PtB [P-3m1, no. 164], (11-20) face, 6.1 Å film
functional: MGGAC
workfunction: 4.89 eV

MnCuCs2I3Cl3 [Fmm2, no. 42]
functional: TM
remark: doubtful: it includes the strain energy of another functional's geometry
mixing energy relative to Cs2CuMnCl6 and Cs2CuMnI6 in the I4/mmm structure: 28.91 meV per atom

NaHF2 [Pnnm], neutral Na vacancy, 32-atom cell
functional: PBEsol
total spin magnetic moment of the cell: 1 μ_B
largest atomic spin magnetic moment: 0.084 μ_B

MoW5Ta6 [Immm, no. 71], (010) face, 13.6 Å film
functional: r2SCAN
workfunction: 4.83 eV

In5Sr [Cmmm, no. 65], (100) face, 7.0 Å film
functional: HISS
remark: doubtful: it includes the strain energy of another functional's geometry
specific surface energy: 0.50 J/m²

SrLaAsS [R3m]
functional: MACE-MPA-0+D3(BJ) (machine-learned potential)
heat of formation: -1.87 eV per atom

Pb4RbCs3Br12 [Im-3m, no. 229]
functional: r2SCAN
remark: doubtful: the cell and its end members may not have kept one structure
mixing energy relative to CsPbBr3 and RbPbBr3 in the Pm-3m structure: -0.023 meV per atom

RuTa2Sc [Immm, no. 71], (100) face, 9.5 Å film
functional: HSE06
density of electronic states g(E) within roughly 0.2 eV on either side of the Fermi level: 0.796 states/eV per atom

Co2Mg2Ge [C2/m, no. 12], substitutional As on the Ge site, 1 in 6
functional: PBEsol
density of electronic states g(E) within roughly 0.4 eV on either side of the Fermi level: 0.676 states/eV per atom

Fe2CrMgB4 [Pmmm, no. 47]
functional: r2SCAN
density of electronic states g(E) within roughly 0.4 eV on either side of the Fermi level: 0.328 states/eV per atom
spin polarization near E_F: -18.60 %
largest atomic spin magnetic moment: 1.723 μ_B

Ir6WTa [P4/mmm, no. 123]
functional: r2SCAN+SOC
density of electronic states g(E) within roughly 0.4 eV on either side of the Fermi level: 0.436 states/eV per atom

Ir3Si [I4/mcm, no. 140], (101) face, 8.7 Å film
functional: vdW-DF2
workfunction: 5.12 eV

Y3La2 [R-3m, no. 166]
functional: PBEsol
remark: without LO-TO splitting
ω_max(Γ): 126 cm^-1

Hf3Mn2S8 [C2/m, no. 12]
functional: PET-OMat-S (machine-learned potential)
Debye temperature Θ_D from the average sound velocity: 249.9 K

Sn2Pb3Se5 [R-3m, no. 166]
functional: r2SCAN
calculated minimum direct band gap: 0.199 eV

cubic Laves phase Al2Tb, substitutional Y on the Tb site, 1 in 8
functional: r2SCAN
substitutional energy: -0.14 eV

Sr2SeBr2 [R-3m, no. 166], 2D sheet, 1 layer
functional: HSE06+D3
cleavage energy E_cl: 0.13 J/m²

TiHf2N [Immm, no. 71], (010) face, 4.1 Å film
functional: r2SCAN
calculated band gap: 0.00 eV

ZnAl2Se3Te [P1], Ag substituting for Zn, 1 in 5
functional: PBEsol
remark: doubtful: the moment doesn't fit the electron count, so bands are partly filled on this k-mesh
total spin magnetic moment of the cell: 0.583 μ_B
largest atomic spin magnetic moment: 0.117 μ_B

BiTi3 [I4/mcm, no. 140]
functional: LDA
density of electronic states g(E) within roughly 0.4 eV on either side of the Fermi level: 1.117 states/eV per atom

ReO3 [P6/mmm, no. 191], (10-10) face, 12.3 Å film
functional: HSE12s+SOC
calculated band gap: 0.00 eV
experiment: bulk ReO3 (Pm-3m): band gap 0 eV (metallic, no gap)

Ga6V10C [P-31m, no. 162]
functional: r2SCAN+SOC
density of electronic states g(E) within roughly 0.4 eV on either side of the Fermi level: 0.676 states/eV per atom

CrMgO4 [C2/m, no. 12], substitutional P on the O site (site 3 of 5), 1 in 32
functional: LDA
remark: doubtful
calculated widest gap in the density of states around E_F: 0.879 eV

Y8Ge3TeSe4 [R-3m, no. 166], neutral Y self-interstitial, 32-atom cell
functional: r2SCAN
largest displacement magnitude among host-lattice atoms: 0.536 Å